Simulation summary

| Crystal | Space group | System | Method | Remark | Result |
|---|---|---|---|---|---|
| In | - | thin film exposing the (001) face, around 13 angstroms thick, outermost indium swapped out for aluminum | DFT-PBEsol | doubtful | average DOS within approximately ±0.2 eV of the Fermi level 0.470 states/eV per atom |
| TiMo(010) slab | No. 65 | 4.6 Å thick layer | DFT (LDA) | - | average DOS within approximately ±0.2 eV of the Fermi level 1.032 states/eV per atom |
| NaCl-type ScS(110) slab | - | 9.1 Å thick layer | DFT (r2SCAN) | - | average DOS within approximately ±0.2 eV of the Fermi level 0.712 states/eV per atom |
| PtSn4 | Ccce | (001) surface, 12.7 Å film | WC | - | average DOS within approximately ±0.2 eV of the Fermi level 0.459 states/eV per atom |
| hcp Ag | P63/mmc | (0001) surface, 7.2 Å film | DFT-PBE | doubtful | average DOS within approximately ±0.2 eV of the Fermi level 0.307 states/eV per atom |
| NbRu2Al | Fm-3m | (110) surface, 8.7 Å film | optB88-vdW | - | average DOS within approximately ±0.2 eV of the Fermi level 0.572 states/eV per atom |
| Ti2InC | P63/mmc | (11-20) surface, 4.7 Å film | DFT-PBEsol | - | average DOS within approximately ±0.2 eV of the Fermi level 0.855 states/eV per atom |
| NbWGe2Si2 | Amm2 | (010) surface, 4.7 Å film | DFT-PBE | - | average DOS within approximately ±0.2 eV of the Fermi level 0.964 states/eV per atom |
| FeS | No. 129 | atomically thin sheet, layer count 3 | rev-vdW-DF2 | doubtful | average DOS within approximately ±0.2 eV of the Fermi level 0.522 states/eV per atom |
| L12 LuGa3(111) slab | - | 12.2 Å thick layer | DFT-PBEsol | - | average DOS within approximately ±0.2 eV of the Fermi level 0.405 states/eV per atom |
| CrMnAs2 | - | thin film exposing the (010) face, film thickness ~12 Å, plane indexed on the ordered lattice | DFT (r2SCAN) | - | average DOS within approximately ±0.2 eV of the Fermi level 0.563 states/eV per atom; electron spin polarization in an energy window around EF -12.25 %; maximum spin magnetic moment on a single atom 2.974 Bohr magnetons |
| Ca3Sr(111) slab | No. 221 | 6.4 Å thick layer | DFT-PBEsol | - | average DOS within approximately ±0.2 eV of the Fermi level 1.583 states/eV per atom |